Relaxed structures from a DFT study of the aqueous equilibrium [Hf(OH)4(H2O)2] + C6H9NO6 ⇌ [Hf(C6H6NO6)(OH)(H2O)3] + 2 H2O; ligand, in any protonation state: nitrilotriacetate

They can include metastable forms and fragments. Learned potentials proposed many of the starting structures.

A dissolved species (6 C, 13 H, 1 Hf, 1 N and 10 O atoms, singlet), relaxed in B3LYP-D4 in a continuum of water:
31
pbc="F F F"
Hf -0.299 -0.987 0.107
N 0.704 1.277 0.107
C -0.347 2.27 -0.229
C -1.753 1.788 0.094
O -1.898 0.509 0.139
O -2.674 2.599 0.231
C 1.744 1.26 -0.941
C 1.28 0.424 -2.127
O 0.361 -0.449 -1.855
O 1.787 0.563 -3.241
C 1.258 1.512 1.457
C 0.466 0.785 2.538
O 0.539 1.154 3.715
O -0.217 -0.235 2.143
H -0.149 3.237 0.255
H -0.346 2.445 -1.316
H 2.647 0.77 -0.549
H 2.022 2.274 -1.268
H 1.321 2.585 1.69
H 2.275 1.099 1.504
O 1.606 -1.454 0.612
O -1.644 -2.285 1.409
O -0.043 -3.161 -0.671
O -2.082 -1.642 -1.304
H 2.205 -1.835 -0.045
H -2.05 -1.867 2.186
H -2.319 -2.853 1.002
H 0.84 -3.526 -0.835
H -0.65 -3.593 -1.294
H -2.743 -0.929 -1.272
H -1.845 -1.735 -2.242

A dissolved species (6 C, 11 H, 1 Hf, 1 N and 9 O atoms, singlet), relaxed in B3LYP-D4 in a continuum of water:
28
pbc="F F F"
Hf -0.449 0.982 0.56
N 0.48 -1.21 -0.185
C 1.945 -1.144 -0.024
C 2.327 -0.24 1.14
O 1.428 0.644 1.464
O 3.424 -0.329 1.683
C 0.095 -1.359 -1.602
C 0.151 -0.013 -2.314
O 0.022 1.022 -1.54
O 0.27 0.055 -3.536
C -0.119 -2.261 0.659
C -1.523 -1.868 1.096
O -1.752 -0.587 1.098
O -2.34 -2.709 1.459
H 2.393 -0.689 -0.921
H 2.392 -2.143 0.094
H -0.95 -1.701 -1.661
H 0.719 -2.103 -2.121
H 0.472 -2.364 1.582
H -0.125 -3.24 0.157
O -1.059 1.913 2.225
O -2.345 1.769 -0.428
O 0.386 3.06 0.1
H -1.116 2.859 2.41
H -2.983 2.267 0.11
H -2.288 2.218 -1.288
H 0.093 3.832 0.61
H 0.454 3.339 -0.828

A dissolved species (6 C, 9 H, 1 Hf, 1 N and 8 O atoms, singlet), relaxed in B3LYP-D4 in a continuum of water:
25
pbc="F F F"
Hf -1.628 -0.106 -0.05
N 0.849 -0.114 0.003
C 1.244 0.531 1.276
C 0.179 0.39 2.359
O -1.037 0.187 1.928
O 0.462 0.517 3.545
C 1.285 -1.534 -0.068
C 0.177 -2.548 0.185
O -1.043 -2.101 0.096
O 0.453 -3.723 0.407
C 1.278 0.639 -1.197
C 0.301 0.436 -2.351
O 0.642 0.607 -3.515
O -0.919 0.124 -1.996
H 2.208 0.154 1.648
H 1.352 1.613 1.111
H 1.654 -1.753 -1.082
H 2.117 -1.727 0.623
H 2.3 0.379 -1.511
H 1.258 1.716 -0.973
O -1.555 2.126 -0.057
O -3.54 -0.415 -0.118
H -1.797 2.648 -0.84
H -1.779 2.65 0.731
H -4.459 -0.696 -0.154

A dissolved species (6 C, 11 H, 1 Hf, 1 N and 9 O atoms, singlet), relaxed in B3LYP-D4 in a continuum of water:
28
pbc="F F F"
Hf 0.346 -0.211 1.141
N 0.061 0.323 -1.274
C 1.043 1.368 -1.618
C 1.301 2.275 -0.424
O 1.037 1.74 0.733
O 1.767 3.403 -0.564
C -1.327 0.801 -1.424
C -2.262 0.011 -0.516
O -1.695 -0.519 0.525
O -3.466 -0.066 -0.756
C 0.289 -0.92 -2.037
C 1.279 -1.826 -1.32
O 1.397 -1.609 -0.043
O 1.876 -2.717 -1.919
H 0.732 1.955 -2.495
H 2.007 0.894 -1.857
H -1.666 0.758 -2.471
H -1.387 1.851 -1.096
H 0.619 -0.717 -3.067
H -0.652 -1.488 -2.101
O 1.8 -0.318 2.515
O -0.386 -2.078 2.236
O -0.88 0.882 2.719
H -0.041 -2.297 3.117
H -1.812 0.64 2.848
H 1.854 -0.878 3.301
H -1.338 -2.273 2.245
H -0.496 1.018 3.601

A dissolved species with 12 outer waters (6 C, 37 H, 1 Hf, 1 N and 22 O atoms, singlet), relaxed in B3LYP-D4 in a continuum of water:
67
pbc="F F F"
Hf 0.012 0.201 -0.23
N 0.819 2.557 0.297
C -0.137 3.519 -0.293
C -1.528 2.924 -0.426
O -1.562 1.654 -0.574
O -2.535 3.649 -0.441
C 2.143 2.683 -0.333
C 2.182 1.926 -1.652
O 1.297 0.996 -1.796
O 3.042 2.18 -2.504
C 0.862 2.675 1.768
C -0.188 1.798 2.437
O -0.592 2.061 3.582
O -0.579 0.777 1.772
H -0.166 4.461 0.274
H 0.175 3.763 -1.32
H 2.901 2.215 0.311
H 2.436 3.732 -0.49
H 0.753 3.718 2.1
H 1.832 2.308 2.132
O 1.734 -0.119 0.818
O -1.609 -1.215 0.486
O 0.721 -1.838 -0.974
O -1.124 -0.398 -2.172
H 2.517 -0.46 0.344
H -2.452 -0.79 0.821
H -1.863 -1.938 -0.14
H 1.29 -2.41 -0.38
H 0.044 -2.425 -1.354
H -2.024 0.002 -2.321
H -0.62 -0.334 -3.02
O -4.647 1.796 -0.394
H -4.366 1.207 0.34
H -3.968 2.511 -0.401
O 0.605 -0.045 -4.246
H 1.092 -0.847 -4.489
H 1.106 0.343 -3.494
O -3.618 0.514 -2.611
H -4.032 0.941 -1.817
H -4.215 -0.211 -2.851
O -2.617 0.119 4.014
H -2.113 -0.708 3.849
H -1.936 0.825 3.927
O -3.779 -0.08 1.542
H -3.433 0.078 2.462
H -4.504 -0.715 1.65
O -1.905 -3.025 -1.496
H -1.987 -2.312 -2.157
H -2.605 -3.666 -1.695
O -1.129 -2.14 3.136
H -1.471 -3.035 3.283
H -1.285 -1.953 2.185
O 2.292 -3.301 0.589
H 2.203 -4.283 0.595
H 2.082 -2.974 1.499
O 4.831 4.265 -2.119
H 5.469 4.193 -2.844
H 4.203 3.518 -2.262
O 4.034 -1.38 -0.386
H 3.553 -2.194 -0.118
H 3.952 -1.351 -1.351
O 1.668 -1.882 2.856
H 1.668 -1.156 2.175
H 0.717 -2.023 3.051
O 2.039 -6.047 0.579
H 2.878 -6.497 0.391
H 1.436 -6.359 -0.116

A dissolved species with 12 outer waters (6 C, 37 H, 1 Hf, 1 N and 22 O atoms, singlet), relaxed in B3LYP-D4 in a continuum of water:
67
pbc="F F F"
Hf 0.606 0.115 0.326
N 1.127 2.564 0.742
C 0.045 3.377 0.138
C -1.251 2.596 0.003
O -1.113 1.328 -0.12
O -2.346 3.176 -0.035
C 2.415 2.829 0.081
C 2.514 2.046 -1.22
O 1.752 0.996 -1.288
O 3.292 2.383 -2.111
C 1.182 2.752 2.204
C 0.208 1.825 2.914
O -0.238 2.124 4.036
O -0.082 0.737 2.306
H -0.118 4.31 0.696
H 0.325 3.655 -0.89
H 3.232 2.47 0.723
H 2.579 3.901 -0.107
H 0.995 3.797 2.492
H 2.182 2.474 2.566
O 2.328 0.012 1.446
O -0.788 -1.433 1.118
O 1.637 -1.834 -0.342
O -0.414 -0.791 -1.594
H 3.107 -0.362 1.011
H -1.631 -1.094 1.537
H -1.053 -2.176 0.525
H 1.92 -2.447 0.419
H 1.06 -2.378 -0.902
H -1.317 -0.44 -1.82
H 0.135 -0.752 -2.416
O -1.429 -3.328 -0.754
H -1.175 -2.618 -1.377
H -2.374 -3.485 -0.9
O 2.22 -3.476 1.59
H 1.429 -4.061 1.497
H 2.071 -2.931 2.398
O 1.984 -1.577 3.597
H 1.081 -1.437 3.919
H 2.09 -0.922 2.853
O 0.025 -5.026 0.978
H -0.485 -4.462 0.359
H -0.588 -5.215 1.705
O -3.087 -0.527 2.12
H -2.933 -0.035 2.972
H -3.691 -1.249 2.347
O -2.893 0.059 -2.208
H -3.416 0.35 -1.413
H -3.47 -0.532 -2.714
O 1.432 -0.43 -3.57
H 2.126 -1.119 -3.481
H 1.685 0.224 -2.877
O 0.086 1.029 -5.453
H -0.407 0.438 -6.042
H 0.62 0.431 -4.878
O -4.169 1.022 0.005
H -3.827 0.495 0.762
H -3.614 1.836 0.011
O -2.633 0.832 4.425
H -2.567 0.229 5.181
H -1.74 1.254 4.353
O -1.595 2.222 -3.525
H -2.068 1.485 -3.088
H -1.033 1.792 -4.206
O 3.479 -2.045 -2.57
H 3.575 -2.996 -2.734
H 3 -1.986 -1.718

A dissolved species with 12 outer waters (6 C, 35 H, 1 Hf, 1 N and 21 O atoms, singlet), relaxed in B3LYP-D4 in a continuum of water:
64
pbc="F F F"
Hf -0.004 0.271 -0.408
N -0.52 0.653 -2.822
C 0.612 1.369 -3.444
C 1.352 2.203 -2.411
O 1.23 1.789 -1.193
O 2.051 3.167 -2.733
C -1.755 1.463 -2.825
C -2.694 0.978 -1.729
O -2.138 0.293 -0.789
O -3.895 1.272 -1.747
C -0.739 -0.67 -3.443
C 0.087 -1.748 -2.755
O 0.443 -1.473 -1.535
O 0.345 -2.809 -3.318
H 0.294 1.987 -4.297
H 1.342 0.635 -3.819
H -2.256 1.451 -3.805
H -1.503 2.509 -2.59
H -0.532 -0.655 -4.524
H -1.791 -0.968 -3.318
O 1.642 -0.051 0.783
O -0.93 -1.06 1.132
O -0.649 1.994 0.798
H -0.302 -1.49 1.786
H -1.35 1.832 1.475
H 1.541 -0.537 1.625
H -1.572 -1.763 0.797
H -0.045 2.749 1.082
O 3.035 -2.077 -0.466
H 2.629 -1.318 0.025
H 2.325 -2.287 -1.099
O 4.549 0.042 -1.716
H 4.106 -0.785 -1.437
H 4.396 0.633 -0.947
O 2.548 -3.839 1.619
H 2.769 -3.296 0.822
H 2.072 -4.609 1.274
O -4.924 0.73 0.813
H -4.599 0.948 -0.091
H -4.134 0.833 1.388
O -2.6 -2.848 0.199
H -3.537 -2.561 0.365
H -2.515 -3.711 0.632
O 3.847 1.488 0.613
H 4.409 1.329 1.385
H 3.03 0.933 0.75
O 0.932 -1.936 2.758
H 1.477 -2.697 2.439
H 0.797 -2.049 3.728
O -5.14 -1.972 0.571
H -5.566 -2.315 1.371
H -5.101 -0.987 0.698
O -2.565 0.894 2.356
H -2.578 0.921 3.325
H -2.072 0.079 2.114
O 3.111 4.028 -0.197
H 3.448 3.155 0.117
H 2.774 3.83 -1.098
O 0.898 4.022 1.415
H 1.699 4.053 0.826
H 1.25 3.993 2.318
O 0.548 -2.223 5.476
H 0.8 -1.427 5.97
H -0.382 -2.368 5.71

A dissolved species with 12 outer waters (6 C, 35 H, 1 Hf, 1 N and 21 O atoms, singlet), relaxed in B3LYP-D4 in a continuum of water:
64
pbc="F F F"
Hf -0.806 -0.151 -0.095
N -0.345 0.568 -2.422
C 0.557 1.738 -2.357
C 0.35 2.514 -1.069
O -0.316 1.891 -0.148
O 0.835 3.635 -0.907
C -1.654 0.916 -3.016
C -2.755 0.022 -2.464
O -2.473 -0.597 -1.367
O -3.859 -0.046 -3.016
C 0.286 -0.573 -3.118
C 1.102 -1.414 -2.148
O 0.752 -1.318 -0.903
O 2.002 -2.157 -2.544
H 0.439 2.398 -3.23
H 1.604 1.396 -2.35
H -1.631 0.875 -4.116
H -1.921 1.944 -2.729
H 0.904 -0.248 -3.967
H -0.497 -1.238 -3.514
O 0.235 -0.146 1.675
O -1.61 -2.1 0.681
O -2.531 0.75 1.07
H -1.097 -2.477 1.443
H -3.224 0.077 1.314
H 0.245 -0.957 2.22
H -2.564 -2.039 0.943
H -2.221 1.219 1.882
O 4.294 0.191 -0.335
H 3.661 0.56 0.323
H 4.145 -0.785 -0.325
O 3.842 -2.548 -0.432
H 3.384 -2.745 0.415
H 3.142 -2.54 -1.12
O -4.168 -1.346 1.223
H -4.737 -1.282 0.408
H -4.747 -1.63 1.946
O 2.736 -2.951 2.127
H 3.189 -3.714 2.518
H 3.132 -2.155 2.575
O 2.584 1.126 1.638
H 1.721 0.63 1.613
H 2.311 2.059 1.784
O 1.286 3.627 1.971
H 1.075 3.752 1.022
H 0.498 3.172 2.336
O -0.895 1.952 2.95
H -0.979 1.851 3.91
H -0.384 1.16 2.637
O 0.078 -2.799 2.656
H -0.11 -3.095 3.558
H 1.045 -2.955 2.499
O 3.809 -0.708 3.236
H 3.405 0.053 2.747
H 3.552 -0.58 4.161
O -5.594 -1.137 -1.083
H -5.021 -0.76 -1.792
H -6.356 -0.54 -1.028
O -4.054 2.514 -0.606
H -4.528 1.927 -1.213
H -3.511 1.91 -0.061
O 3.89 0.925 -2.934
H 4.467 1.686 -3.09
H 4.031 0.694 -1.98
